crystal, system, theory, remark, result
amorphous Si3N4 surface with 4.3 NH2 nm⁻² and 4.3 NH nm⁻², "reaction [C5H9O2]* + MoO2Cl2 → Cl* + [C5H9O2]MoO2Cl at a full inhibitor layer of pivalic acid (bound by tBuCOOH + NH2* → C5H9O2* + NH3; 3.4 per nm²), 1.16 nm² cell", HSE06-D3(BJ)//r2SCAN+rVV10, not checked against measurements; its edge-sharing tetrahedra may be unusually reactive; one patch of a glass that a learned potential made; the by-product is still bonded; the slab has a lower form, reaction energy from separated reactants to an intermediate with the byproduct still bound 0.98 eV
"model native oxide of Cu: Cu2O(100), bridging OH coverage 5.6 per nm²", "reaction O-H* + Mo(NtBu)2(NMe2)2 → O-Mo(NtBu)(NHtBu)(NMe2)2* (Mo(NtBu)2(NMe2)2 = bis(tert-butylimido)bis(dimethylamido)molybdenum), 1.43 nm² cell", rev-vdW-DF2//r2SCAN+rVV10, not checked against measurements, "reaction energy before product desorption, relative to the separated reactants -1.20 eV"